DFT results

Within r2SCAN, quasi-harmonic to first order, orthorhombic YTi4N6 [Cmcm] is found to have a r²SCAN orientation-averaged coefficient of linear thermal expansion at 300 K of 7.6 10⁻⁶/K, an average linear thermal expansion coefficient from 300 to 1000 K calculated with r2SCAN of 8.95 10⁻⁶/K, a thermodynamic Gruneisen parameter γ_th at T = 300 K from the r2SCAN meta-GGA of 1.80 and a thermal pressure coefficient αK_T at 300 K calculated with r²SCAN of 5.21 MPa/K.